First-principles data

SrF2 (space group Fm-3m), fluorite-type structure, in tension along [110], other stresses relaxed by RPBE (remark: the same calculation in r2SCAN missed its lab check; in r2SCAN an instability sets in before the peak) -> tensile σ_ideal (first true-stress peak) 7.03 GPa
fluorinated (1̄11)-oriented slab of monoclinic HfO₂ with 18.3 × 10¹⁴ fluorine atoms per cm², reaction Hf* + 4 F* + Ga(NMe2)3(g) → Hf vacancy + HfF3(NMe2)(g) + GaF(NMe2)2(g) at a top Hf atom (originally bonded to 6 F; already out on the surface, 6.3 Å from its lattice site), in a rebuilt form of the surface, 1.31 nm² cell by rev-vdW-DF2//r²SCAN+rVV10 (remark: r2SCAN+rVV10 missed its lab check on which materials etch; the surface has many rebuilt forms, and lower ones may exist; the surface is metastable, as it has a lower form) -> total reaction energy per atom removed 2.38 eV
scission of the Sn-O bond of Sn(CH₃)(OH)₂-OSn(OH)₂CH₃ by H₂PO₄⁻ in aqueous medium, with Sn(CH₃)(OH)₂-OSn(OH)₂CH₃ a cluster model of a tin-oxo resist, 3 further explicit waters, etchant at 1 mol/L, a path on which the metal first binds the new group by ωB97M-V/C-PCM//B3LYP-D4 (remark: this method missed its lab check; no saddle was found, so a constrained structure stands in for it; includes the metal's uptake of water; the metal may hold too few waters; forms with a further bridge, which can be much lower, were left out) -> Gibbs energy of the third transition state relative to the separated reactants (Sn-O forms and Sn-O breaks, 25 °C) -34.0 kJ/mol
V_Si near the interface of HfO₂/SiO₂ on Si₀.₅Ge₀.₅(001) strained to Si, 7.4 Å into the Si0.5Ge0.5 from interface 1, the upper (001) face of Si0.5Ge0.5 against SiO2, at a site bonded to 4 Si by DFT-HSE06 (remark: one site in one model; a metastable level; a nearby site is lower; a lower state of another sort isn't counted; not converged with the cell's size; this method missed its lab check) -> defect level above the Si₀.₅Ge₀.₅ VBM for a change of charge from 0 to -1 with atoms frozen in the initial-state geometry 0.31 eV, E_relax after vertical transition (0 → -1) 0.18 eV, defect level above the Si₀.₅Ge₀.₅ VBM for a change of charge from -1 to 0 with atoms frozen in the initial-state geometry -0.06 eV, E_relax after vertical transition (-1 → 0) 0.18 eV, offset ΔQ of the potential energy minima in the configuration coordinate diagram, 0/-1 2.8 amu^½ Å
NbAs (space group I4₁md), freestanding 0.69 nm thick membrane with (100) surface orientation, made, 4 atomic layers, with 2.4 N atoms/nm² adsorbed in an ordered layer on the top face, 300 K, current along [010] by PBEsol + non-self-consistent spin-orbit coupling on rescaled r²SCAN geometries (remark: not checked against measurements; functionals differ widely on its moments; run without spin, though it may be magnetic) -> ballistic-limit G/W 2.75 G₀/nm, ballistic Landauer conductance per cross-sectional area G/A 0.310 ×10¹⁵ S/m², ballistic conductance per unit area normalised by its bulk value 6.68, bulk-normalized conductivity (CRTA, same τ as bulk) 2.29, G_bal/G_bal,clean along the same crystal direction 0.672
aqueous cleavage of the Si-Br bond of Si(SiH3)3-Br (a cluster model of silicon after a halogen's etch) by HO2⁻ (keeping its O-O bond), 3 further explicit waters, etchant at 1 mol/L, associative path by ωB97M-V/SMD//B3LYP-D4 (remark: this method missed its lab check) -> electronic energy of the adduct intermediate relative to the separated reactants -131.7 kJ/mol
amorphous SiO₂ slab bearing 4.1 OH per square nanometer of surface, band of the Si-O stretch of OH bonded to Si (the 3rd highest in wavenumber of 3 such; 2 modes per cell) at the reacting site after the step O-SiHCl2* + H2O → O-SiHCl(OH)* + HCl (earlier: SiHCl3 binds at O-H and loses Cl as HCl), 1.5 nm² cell by DFT-PBEsol (remark: not checked against measurements; one small patch, and a learned potential made the glass; the product may have lower forms; rough, from few k-points) -> sum of the two in-plane components of the infrared intensity per cell 600 km/mol
A-La₂O₃, La-site Co, charge -1, spin 3/2, about C3v symmetry, nucleus: La with 8 O at 2.35 to 3.24 Å, 5.32 Å from the atom with the most spin by r²SCAN on HSE06 geometries -> N↑ − N↓ in the atom's Voronoi cell 0.003 electrons
reconstructed clean m-HfO₂(001) surface, subsequently with O exchanged for 2 F (8.5 per nm²), recoil ejection of HfF from the surface, kick along the outward normal to the group HfF as a whole, which has 1 Hf-O and 5 Hf-F bonds to the surface and whose Hf lies 1.57 Å below the highest atom, 1.06 nm² cell at 0 K by DFT-r2SCAN -> average net atomic charge (Bader) per O atom bonded to it before the recoil is applied -1.37 e
a-InGaZnO (In:Ga:Zn = 2:1:2), In atom (with a share of the trapped electrons; neighbours O at 2.28, 2.29, 2.34 and 2.42 Å; H at 2.30 Å; nearest metal Zn at 2.81 Å; 1.68 Å from the defect) at an O vacancy with one H 2.1 Å away (charge -1; as H on metal; the missing O was bonded to 3 In and 1 Zn; the metals nearest to the vacant site are Zn at 1.7 Å, In at 1.7 Å, In at 2.1 Å, In at 2.6 Å and Zn at 3.6 Å) by HSE06 ΔSCF on r²SCAN geometries (remark: not checked against measurements; a learned potential made the glass; it may ionize in a larger cell; metals trap two of the electrons, and in HSE06 such forms are almost never as stable as charge +1; without the cell's charged background, about 0.2 eV higher per unit of positive charge) -> indium 3d core-level binding energy minus its mean value in the film without defects -0.22 eV
single adatom of Nb at a step of type A (square microfacet) on Pt(111) by transition-state theory on r²SCAN+rVV10 with PBEsol's prefactor (remark: this method missed its lab check on barriers; the adatom is metastable, as it's lower once it enters or rearranges the surface; the program warned about an electronic state; the slab's magnetism may be an artefact; the prefactor is assumed, and may be tenfold off; only a scale, as the barrier is under 3 kT) -> exchange-mediated step-descent rate per path, 25 °C 2.8e+12 s⁻¹, exchange-mediated step-descent rate per path, 100 °C 3e+12 s⁻¹, exchange-mediated step-descent rate per path, 250 °C 3.3e+12 s⁻¹, exchange-mediated step-descent rate per path, 400 °C 3.4e+12 s⁻¹
amorphous indium zinc oxide with an atomic In:Zn ratio of 1:5, Zn atom (bonded to 4 O at 1.88 to 2.03 Å), defect-free, quenched sample 3 by LAK on r²SCAN geometries (remark: such values missed their lab check; a learned potential made the glass) -> ⁶⁷Zn quadrupole coupling constant (C_Q) 34.4 MHz
amorphous Ga₂O₃ (a-Ga₂O₃), O atom (bonded to 3 Ga; 2.90 Å from the defect) at interstitial H (charge +1; as a hydroxyl; nearest metals Ga at 2.4 Å, Ga at 2.4 Å, Ga at 2.8 Å, Ga at 3.0 Å and Ga at 3.3 Å) by DFT-r2SCAN (remark: not checked against measurements; a learned potential made the glass; without the cell's charged background, about 0.2 eV higher per unit of positive charge; with the core hole its sign may differ) -> ΔEB(O 1s, initial state) with respect to the pristine-film O average 0.22 eV, initial-state contribution to the O 1s binding energy shift, referenced to the same atom with no defect present 0.10 eV
Zn₂SnO₄ (P₄₁₂₂) with 6.25% W substitution for Zn (1.5×10²¹ cm⁻³), periodic array of neutral dopants, site beside 6 O, at the undoped r2SCAN lattice, site symmetry 2, no spin-orbit coupling by HSE06 on r²SCAN geometries (remark: this method missed its lab check) -> EF relative to the VB edge 4.550 eV, upward shift of the absorption onset energy 1.308 eV, electron optical effective mass 0.455 m_e, unscreened plasma energy ħω_p 2.16 eV
a Ga dangling bond (backed by three N) with Ge in place of the Ga near the interface of SiO2 on the polar faces of GaN, 0.6 Å into the GaN from interface 1, the Ga face, (0001), of GaN against SiO2 by HISS (remark: one site in one model; shallow levels aren't counted; the defect moves or rebonds away from this site; the carrier is trapped on other atoms nearby) -> q(EF = E_VBM), GaN 2 e, q (EF at GaN CBM) -1 e
clean (110) surface of molybdenum, band of the umbrella of CH3 bonded to C (mixed with the antisymmetric deformation of CH3 bonded to C; the lower in wavenumber of 2 such; one mode per cell) at the reacting site before the step Et* → CH2=CH2* + H* (earlier: Et is adsorbed alone), 1.1 nm² cell by r²SCAN+rVV10 -> contribution of the assigned motion to the band 55 %
short-circuited Ru(0001)/ZrO₂(111)/Ru(0001) capacitor with a polar Pca2_1 film, 6 cation planes thick, hcp Ru strained to fit the film, abrupt single-domain model, polarization counted from cubic fluorite, with 1/2 O removed and 1/2 F added for each outermost cation at its top interface, polarized away from the top interface by RPBE on r²SCAN+rVV10 geometries (remark: not checked against measurements; includes any change in the interface's reconstruction) -> energy change from the stoichiometric interface (relative to O2 and F2 at 0 K, uncorrected) -0.02 eV per O replaced
gas-phase reaction MoO2(acac)2 + SiH3NHSiH3 → MoO2(N(SiH3)2)(acac) + Hacac, second reactant: a molecular model of an imide bridge; surface modeled: silicon nitride; Hacac: acetylacetone (enol), acac: acetylacetonate by r²SCAN-D4//ωB97X-D3(BJ) (ωB97X-V for some structures) (remark: not checked against measurements; the saddle lies below the separated products) -> enthalpy of activation at 298 K (singlet pathway, from separated reactants) 12.0 kJ/mol
GaAs (space group F-43m), interstitial Li at the As core of the 90° Shockley partial, Burgers vector 1/6⟨112⟩, line along ⟨110⟩, glide plane (111), core structure: glide set, with the double-period reconstruction, one defect per 16.0 Å of line by dielectric-dependent r²SCAN hybrid on r²SCAN geometries (remark: the same calculation in r2SCAN missed its lab check in Si; the core shifts or is rebuilt, so it depends on the defects' spacing; includes the potential of a charged line, which depends on the cell) -> binding energy to the dislocation (positive = attractive) for a mid-gap Fermi level, charge state -3 at the core and +1 in the bulk 0.51 eV
amorphous indium zinc oxide with an atomic In:Zn ratio of 5:1, Zn atom (bonded to 5 O at 1.99 to 2.39 Å), defect-free, quenched sample 4 by r²SCAN with semicore states (remark: such values missed their lab check; a learned potential made the glass; the sign means little, as η is near 1) -> ⁶⁷Zn quadrupole coupling constant (C_Q) 17.2 MHz
NbF₅ + CH₃SH → Nb(CH₃S)F₄ + HF (gas-phase protonolysis) by transition-state theory with Eckart tunneling on r²SCAN-D4//ωB97X-D3(BJ) (remark: the same calculation in ωB97M-V missed its lab check on rates) -> log10 of the high-pressure-limit rate constant (cm³ molecule⁻¹ s⁻¹) at 100 °C -18.0, log10 of the high-pressure-limit rate constant (cm³ molecule⁻¹ s⁻¹) at 200 °C -16.8, log10 of the high-pressure-limit rate constant (cm³ molecule⁻¹ s⁻¹) at 300 °C -16.2, log10 of the high-pressure-limit rate constant (cm³ molecule⁻¹ s⁻¹) at 400 °C -15.8
bare Co(0001), C atom (bonded to 2 H, C and S) of intact adsorbed BuSH, coverage 1.19 per nm² by r²SCAN ΔSCF on r²SCAN+rVV10 geometries (remark: not checked against measurements; at best metastable, as a reacted form is lower) -> core-level C 1s binding-energy shift (relative to C bonded to 2 H, C and S in gaseous BuSH, after adding the adsorbate-free surface's work function) -1.19 eV, initial-state part of the C 1s shift (relative to C bonded to 2 H, C and S in gaseous BuSH, after adding the adsorbate-free surface's work function) 1.54 eV, final-state (screening) part of the C 1s shift (relative to C bonded to 2 H, C and S in gaseous BuSH, after adding the adsorbate-free surface's work function) -2.73 eV
a single Au adatom at an A step (with a square microfacet) of Hf(0001) by transition-state theory on RPBE with PBEsol's prefactor (remark: the same calculation in r2SCAN+rVV10 missed its lab check on barriers; the slab's magnetism may be an artefact) -> downhill hop rate across the step edge, per path, 25 °C 1.4e+06 s⁻¹, downhill hop rate across the step edge, per path, 100 °C 2.3e+07 s⁻¹, downhill hop rate across the step edge, per path, 250 °C 5.5e+08 s⁻¹, downhill hop rate across the step edge, per path, 400 °C 3.2e+09 s⁻¹
Al_Ga with added F near the a-Al₂O₃/a-InGaZnO₄ interface, 2.2 Å into the amorphous InGaZnO4 from interface 1 by DFT-r2SCAN (remark: one site in one model; includes a wider rearrangement of the stack; not checked against measurements) -> binding energy of F relative to interstitial F at 6.3 Å into the amorphous InGaZnO₄, positive for bound, EF at the a-InGaZnO₄ VBM -0.42 eV
ScH₂Br + H₂ → ScH₃ + HBr (gas-phase protonolysis) by ωB97X-D3(BJ) -> entropy change of the reaction at 298 K and 1 bar 9.6 J/(mol K), ΔZPE of reaction -1.3 kJ/mol
rutile TiO₂, Ti-site Rh, net spin 1 μB at charge 0 and 0 μB at charge -1 by DFT-r2SCAN (remark: depends on the cell's size) -> generalized coordinate change ΔQ, charge states 0/-1 1.02 amu^½ Å, largest single-atom relaxation between charge states 0 and -1 0.05 Å
a-InGaZnO (In:Ga:Zn = 2:3:1), In atom (bonded to 5 O at 2.06 to 2.32 Å), defect-free, quenched sample 8 by LAK on r²SCAN geometries (remark: such values missed their lab check, which had only other elements; a learned potential made the glass; the sign means little, as η is near 1) -> indium-115 quadrupolar coupling C_Q 176 MHz
(2×1) Si(100) with Br on every dimer atom, one each, etch step (*Si)2SiBr2 + HBr(g) → (*Si)SiBr3 + *SiH (HBr breaking the Si-Si back bond; once the site has reacted with 1 Br2), 1.18 nm² cell by r²SCAN+rVV10 (remark: this method missed its lab check on barriers; a higher saddle may lie on the way; a lower path may exist; includes the strain of a crowded layer; one ligand starts as a bridge to another atom; other bonds change too; the saddle covers only a later part of the step) -> activation barrier relative to the adsorbed state 2.46 eV, ETS − E_separated reactants 2.25 eV, largest cumulative energy rise between any state and a later one on the reaction pathway 2.46 eV
amorphous InGaZnO₄ with no adsorbates, band of the Al-O stretch of O bonded to Al and two Zn (one mode per cell) at the reacting site after the step AlMe2* → AlMe* + Me* (earlier: AlMe3 monomer dissociates at its bond to Me), 1.2 nm² cell by DFT-PBEsol (remark: not checked against measurements; one small patch, and a learned potential made the glass; the product may have lower forms) -> IR band intensity per simulation cell (electric field along the surface normal) 67 km/mol
GaN(10-10), with one NH2 on each top Ga and one H on each top N, reaction N-H* + Ti(NMe2)4 → N-Ti(NMe2)3* + HNMe2 (first ligand exchange), 0.99 nm² cell by RPBE//r²SCAN+rVV10 (remark: not checked against measurements; includes a rearrangement after desorption) -> energy required to desorb the gaseous product -1.40 eV
GaSb (space group F4̄3m), under a constant hydrostatic pressure of 4 GPa, in tension along [100], other stresses relaxed, stress and strain counted from the hydrostatic state by DFT-PBEsol (remark: not checked against measurements) -> tensile σ_ideal (first true-stress peak) 13.0 GPa, nominal tensile strain at the stress maximum 23.8 %
IrF₆* scission to IrF₅* + F* on Si-terminated IrSi (011) (axis convention b < a < c) precovered by 7.6 I nm⁻², 1.57 nm² cell by harmonic transition-state theory on RPBE//rev-vdW-DF2 (remark: the layer rearranges into a higher form than its reference, and a lower one may exist; any barrier to entering the layer is left out; may be too fast, as any rise to the separated fragments isn't counted) -> log10 γ (reaction probability per gas-phase collision with the surface, no blocking by the layer, 300 °C) -1.3